DFT results

[RPBE] tetragonal AlRe2Ti3 (No. 123), (001) surface: E_ads(Cl) from RPBE = -2.19 eV, adsorption energy of OH calculated with the RPBE functional = -1.55 eV, difference in adsorption energy (Cl minus OH) calculated with the RPBE functional = -0.642 eV
[RPBE] trigonal Al2CaSi2 (No. 164), (10-11) surface: E_ads(Cl) from RPBE = -1.282 eV
[RPBE] Ti4BN2 (Cmcm), (130) surface: E_ads(Cl) from RPBE = -2.536 eV
[RPBE] tetragonal Al4RhEr2Ge2 (No. 139), (001) surface, slab: large: E_ads(Cl) from RPBE = -2.22 eV, adsorption energy of OH calculated with the RPBE functional = -1.55 eV, difference in adsorption energy (Cl minus OH) calculated with the RPBE functional = -0.67 eV
[RPBE] tetragonal ZnGd2 (No. 139), (110) surface, slab: large: E_ads(Cl) from RPBE = -2.53 eV, adsorption energy of OH calculated with the RPBE functional = -1.90 eV, difference in adsorption energy (Cl minus OH) calculated with the RPBE functional = -0.632 eV
[RPBE] Ti4GaN2 (Cmcm), (130) surface: E_ads(Cl) from RPBE = -2.343 eV